{"compound": "Sr2ZnO2Br2", "space_group": "C2/m, monoclinic", "system": "(100) in-plane biaxial strain of +1%, no out-of-plane cell relaxation", "method": "DFT (r2SCAN)", "static relative permittivity": 11.6}
{"compound": "Li2LuAlO4", "space_group": "I-42m, tetragonal", "method": "DFT (PBEsol)", "static relative permittivity": 11.2}
{"compound": "Sr6SbAs2Br3", "space_group": "C2/m", "method": "DFT (r2SCAN)", "static relative permittivity": 12.4}
{"compound": "MgHfO3", "space_group": "R3c, rhombohedral", "method": "DFT (PBEsol)", "static relative permittivity": 17.1}
{"compound": "YCuO2", "space_group": "C2/m, monoclinic", "method": "DFT (r2SCAN)", "static relative permittivity": 10.3}
{"compound": "LaInTe2", "space_group": "R3m, rhombohedral", "system": "-2% strain applied along the [11-20] axis", "method": "DFT (r2SCAN)", "static relative permittivity": 29.4}
{"compound": "BaSrBi2S5", "space_group": "Cm, monoclinic", "method": "DFT (PBEsol)", "static relative permittivity": 38.0}
{"compound": "RbCdF2Cl", "space_group": "P4mm, tetragonal", "method": "DFT (PBEsol)", "static relative permittivity": 5.5}
{"compound": "ZnIn2TiO6", "space_group": "R3, rhombohedral", "system": "-3% strain applied along the [0001] axis", "method": "DFT (PBEsol)", "static relative permittivity": 20.9}
{"compound": "LiZnH3", "space_group": "R-3c, rhombohedral", "method": "r2SCAN+D3(BJ)", "static relative permittivity": 12.8}
{"compound": "K2ScSbTe3S", "space_group": "Pm, monoclinic", "method": "DFT (r2SCAN)", "static relative permittivity": 21.1}
{"compound": "CaIn2PbBr6", "space_group": "R3, rhombohedral", "system": "-1.5% strain applied along the [0001] axis", "method": "DFT (PBEsol)", "static relative permittivity": 14.5}
{"compound": "rhombohedral Ca3SiO5", "system": "+0.5% strain applied along the [0001] axis", "method": "DFT (r2SCAN)", "static relative permittivity": 9.6}
{"compound": "TiGeO4", "space_group": "I-4m2, tetragonal", "system": "constrained to the TiSnO4 lattice", "method": "r2SCAN+D3(BJ)-ATM", "static relative permittivity": 33.2}
{"compound": "tetragonal SrMoO4", "system": "+1.5% isotropic strain within the (001) plane", "method": "DFT (PBEsol)", "static relative permittivity": 10.3, "measured": "unstrained SrMoO4 (I41/a): static permittivity = 9.49 (ceramic, microwave frequency)"}
{"compound": "KAlC2O6", "space_group": "R-3, rhombohedral", "method": "DFT (PBEsol)", "static relative permittivity": 6.1}
{"compound": "Mg2CdZnO4", "space_group": "P-4m2", "system": "-0.5% uniaxial strain along [001]", "method": "DFT (PBEsol)", "static relative permittivity": 8.1}
{"compound": "CaHOBr", "space_group": "P63mc", "method": "DFT (r2SCAN)", "static relative permittivity": 7.0}
{"compound": "SrSF6", "space_group": "C2", "system": "on the lattice of BaSF6", "method": "DFT (PBEsol)", "static relative permittivity": 11.3}
{"compound": "HInS2", "space_group": "R3m, rhombohedral", "method": "DFT (PBEsol)", "static relative permittivity": 11.7}
{"compound": "B4CO4", "space_group": "I-4, tetragonal", "method": "DFT (PBEsol)", "static relative permittivity": 7.3}
{"compound": "K2TlCl3", "space_group": "Immm, orthorhombic", "method": "DFT (r2SCAN)", "static relative permittivity": 9.0}
{"compound": "monoclinic CaSi2O5", "method": "DFT (r2SCAN)", "static relative permittivity": 9.8}
{"compound": "SrLaAgS3", "space_group": "C2/m, monoclinic", "method": "DFT (r2SCAN)", "static relative permittivity": 16.4}